tetragonal BeZnCd₂S₄ in P4̄2m by DFT-PBEsol → mean electronic relative permittivity 6.094, long-wavelength refractive index (mean over directions) 2.469, birefringence (extraordinary less ordinary index) 0.039
orthorhombic SnO₂ in Pbca by DFT (r2SCAN) → mean electronic relative permittivity 4.818, long-wavelength refractive index (mean over directions) 2.195; vs lab value: SnO2 (rutile, P42/mnm): electronic permittivity 4 (directional average); SnO2 (tetragonal, P42/mnm): refractive index 1.997 (293 K)